| formula | space group | system | theory | remark | result |
|---|---|---|---|---|---|
| NiZnGa2 | P-3m1, no. 164 | external pressure of 4 GPa | PET-MAD-S 1.6 (machine-learned potential) | without LO-TO splitting | maximum zone-center phonon frequency (no LO-TO splitting) 301 cm⁻¹ |
| LiAlSn2O6 | Pmm2 | - | rigid-ion Morse (force field) | - | volume per atom 11.9 Å^3/atom |
| W2S3Se | - | 2D sheet | HSE06 | - | theoretical smallest direct gap 2.456 eV |
| WMoSe2Te2 | Pm, no. 6 | uniaxially strained by +1% along [100] | TPSS | - | density of states within about 0.4 eV of the Fermi energy 0.308 states/eV per atom |
| Sn2SiGe3 | P3m1 | - | PBE | - | density of states within about 0.2 eV of the Fermi energy 0.064 states/eV per atom |
| Ga4PSb3 | Pmm2, no. 25 | - | r²SCAN | - | theoretical band gap 0.32 eV |
| H2CdO2 | - | 2D sheet | PBEsol+SOC | - | valence band maximum below the vacuum level 4.28 eV |
| Si11GeN16 | P1, no. 1 | uniaxially strained by +2% along [001] | SevenNet-l3i5+D3(BJ) (machine-learned potential) | - | volume per atom 10.7 Å^3/atom |